DFT results

compound, space group, case, theory, remark, result
monoclinic CrBr2Cl, C2/m, -, r²SCAN+U+rVV10, -, exfoliation energy (E_exf) 12.6 meV/Å^2; E_exfoliation 53 meV per atom; interlayer binding energy for an energetically more favourable stacking 13.0 meV/Å^2; monolayer IP 7.24 eV; electron affinity E_EA of the free-standing monolayer 4.88 eV
wurtzite zinc oxide, -, copper–silicon defect pair (Cu(Zn)–Si(Zn)), HSE06 hybrid DFT, -, "complex binding energy for p-type limit, E_F = E_v (positive if bound) 0.03 eV; complex binding energy for E_F = E_v + E_g/2 (positive if bound) 0.22 eV; complex binding energy for n-type limit, E_F = E_c (positive if bound) 0.97 eV; complex binding energy for neutral defects (positive if bound) 0.97 eV"
orthorhombic CsTmZnTe3, Cmcm, "tellurium monovacancy (V(Te)), 8f site at (0, 0.38, 0.55)", DD-RSH-CAM, further charges may be stable; 4f levels left out, ε(2+/0) − E_v 1.02 eV; E_c − ε(2+/0) 1.44 eV
distorted infinite-layer CaFeO2, -, "neutral iron monovacancy (V(Fe)), Fe-rich growth conditions", r²SCAN+U, -, E_f 2.29 eV
alpha-Al2O3, R-3c, Ca on Al's site next to a vacancy of Al, HSE06 hybrid DFT, Ca_Al–v_Al(0) can rearrange into a lower defect; Ca_Al–v_Al can rearrange into a lower defect; v_Al can rearrange into a lower defect, complex binding energy for neutral defects (positive if bound) 1.64 eV
orthorhombic BaCl2·H2O, Pnma, "hydrogen interstitial (H(i)), under the most favorable growth conditions for the defect", r²SCAN with HSE06 band edges, -, formation energy (E_F = E_g/2) 1.96 eV
monoclinic BaFe4InO7, P2_1, "(001) surface plane, terminated by Fe over O", r²SCAN+U, -, direction-averaged surface stress (tensile positive) 0.3 N/m
zinc-blende aluminum antimonide, -, "antimony-site tellurium (Te(Sb)), under the most favorable growth conditions for the defect", r²SCAN+rVV10 with HSE06 band edges, further charges may be stable, formation energy (E_F = E_g/2) 0.48 eV